Calculated properties

Compound	Theory	Remark	Bond dissociation enthalpy at 298 K [kJ/mol]
gas-phase reaction InH2(OiPr) → InH(OiPr) + H	CCSD(T)//PBE0-D3(BJ)	not checked against measurements	292.1
gas-phase reaction ReCp(CO)2(NH3) → ReCp(CO)2 + NH3	CCSD(T)//PBE0-D3(BJ)	not checked against measurements	159.4